We ran GGA-PBEsol on GePbCSn (P3m1) (under biaxial strain of +1.5% in the (0001) plane) (remark: doubtful) and found that its density of states within about 0.2 eV of the Fermi energy is 0.239 states/eV per atom and its ⟨vF⟩ is 3.664 10⁵ m/s.